formula & functional & remark & work function of the parted electrode [eV] & unrelaxed work of separation [J/m²] \\
\hline
Pt$_{3}$In deposited on a-ZrO$_{2}$ & DFT (r2SCAN) & a learned potential made the glass & 4.781 & 1.264 \\
Al$_{3}$Ti deposited on a-Al$_{2}$O$_{3}$ & DFT (r2SCAN) & a learned potential made the glass & 4.157 & 1.553 \\